monoclinic ZrO₂ [P2₁/c], Al–vacancy defect pair (Al_{Zr}–V_{O}), charge +2, spin 1/2, on the O site with 3 Zr at a mean 2.09 Å, about C1 symmetry, nucleus: Zr with 6 O at 2.02 to 2.22 Å, 2.15 Å from the atom with the most spin | PBEsol on HSE06 geometries | CQ(⁹¹Zr): -65.9 MHz | Voronoi spin population of the atom: -0.014 electrons